lithium indium gallium selenide (Li₂InGaSe₄) (I4̄2m)
functional: r2SCAN
remark: doubtful
mh* (harmonic average over directions): 0.502 mₑ

Na2MgSiSe4 (I-42m)
functional: r2SCAN
mh* (harmonic average over directions): 0.864 mₑ

scandium selenide (Sc₂Se₃) (R3̄c)
functional: PBEsol
mh* (harmonic average over directions): 0.272 mₑ
Voigt–Reuss–Hill shear modulus: 29.60 GPa
Young's modulus (Voigt–Reuss–Hill average): 78.00 GPa
single-crystal elastic constant C11: 102.6 GPa
single-crystal elastic constant C12: 52.02 GPa
single-crystal elastic constant C13: 54.95 GPa

Pb₅S₃Se₂ (R3̄m)
functional: r2SCAN
remark: doubtful
mh* (harmonic average over directions): 0.146 mₑ

AlBNAs (Amm2)
functional: optB88-vdW
remark: doubtful
mh* (harmonic average over directions): 0.362 mₑ

Au2Al2SeS3 (Cm)
functional: r2SCAN
remark: doubtful
mh* (harmonic average over directions): 0.615 mₑ

MgCd3S2Te2 (Amm2)
functional: HSE12
mh* (harmonic average over directions): 0.349 mₑ
Voigt–Reuss–Hill shear modulus: 16.48 GPa
Young's modulus (Voigt–Reuss–Hill average): 44.43 GPa
highest zone-center phonon frequency of the computed cell: 303.7 cm^-1
Poisson's ratio (Hill): 0.348
longitudinal acoustic velocity (polycrystalline average): 3.830 km/s

magnesium arsenide (MgAs₂) (I4₁22)
functional: PBEsol+D3(BJ)
mh* (harmonic average over directions): 0.242 mₑ

zirconium titanium tin sulfide (ZrTiSnS₆) (P3m1)
functional: rVV10
mh* (harmonic average over directions): 0.747 mₑ

silver copper aluminum selenide (AgCuAl₂Se₄) (I4̄)
functional: vdW-DF2
mh* (harmonic average over directions): 0.333 mₑ
Voigt–Reuss–Hill shear modulus: 20.16 GPa
Young's modulus (Voigt–Reuss–Hill average): 53.04 GPa
single-crystal elastic constant C11: 66.00 GPa
single-crystal elastic constant C12: 37.78 GPa

Pb₃S₂Se (Cmcm)
functional: r2SCAN+rVV10
mh* (harmonic average over directions): 0.135 mₑ

Cs₃F₂Br (P3̄m1)
functional: r2SCAN
mh* (harmonic average over directions): 2.563 mₑ

thallium copper silver sulfide (Tl₄Cu₃AgS₄) (I4̄2m)
functional: SCAN+rVV10
mh* (harmonic average over directions): 0.599 mₑ

Tl₂ZrBr₅I (I4mm)
functional: r2SCAN
mh* (harmonic average over directions): 0.991 mₑ

filled β-cristobalite-type CsTaN₂
functional: N12-SX
remark: doubtful
mh* (harmonic average over directions): 0.530 mₑ

Sr₂SeF₂ (I4/mmm)
functional: r2SCAN
mh* (harmonic average over directions): 0.889 mₑ

BeMg4Se5 (I-4)
functional: PBEsol
mh* (harmonic average over directions): 0.464 mₑ
Voigt–Reuss–Hill shear modulus: 19.23 GPa
Young's modulus (Voigt–Reuss–Hill average): 51.43 GPa
single-crystal elastic constant C11: 73.35 GPa
single-crystal elastic constant C12: 39.01 GPa

magnesium cadmium mercury telluride (Mg₃Cd₂HgTe₆) (P3m1)
functional: PBEsol
mh* (harmonic average over directions): 0.210 mₑ
Voigt–Reuss–Hill shear modulus: 12.26 GPa
Young's modulus (Voigt–Reuss–Hill average): 33.27 GPa
single-crystal elastic constant C11: 56.75 GPa
single-crystal elastic constant C12: 33.06 GPa

PbZn₃TeSe₂S (Pm)
functional: PBEsol
mh* (harmonic average over directions): 0.722 mₑ
Voigt–Reuss–Hill shear modulus: 15.22 GPa
Young's modulus (Voigt–Reuss–Hill average): 41.02 GPa
highest zone-center phonon frequency of the computed cell: 304.7 cm^-1
ΔE_mix vs. Pm PbZn₃TeSe₃ and Pm PbZn₃TeS₃: -8.415 meV/atom
Poisson's ratio (Hill): 0.348

CaSiPAs (I2₁2₁2₁)
functional: r2SCAN
mh* (harmonic average over directions): 0.367 mₑ

beryllium cadmium zinc telluride (BeCdZn₂Te₄) (R3m)
functional: r2SCAN
mh* (harmonic average over directions): 0.311 mₑ

RbBrCl₂ (R3̄m)
functional: PBEsol
mh* (harmonic average over directions): 1.819 mₑ
Voigt–Reuss–Hill shear modulus: 5.96 GPa
Young's modulus (Voigt–Reuss–Hill average): 15.52 GPa
single-crystal elastic constant C11: 21.51 GPa
single-crystal elastic constant C12: 10.66 GPa

sodium lithium oxide (Na₅Li₃O₄) (P4̄3m)
functional: mBJ
remark: doubtful
mh* (harmonic average over directions): 2.977 mₑ

HgHfN2 (R-3m)
functional: SOGGA
mh* (harmonic average over directions): 0.459 mₑ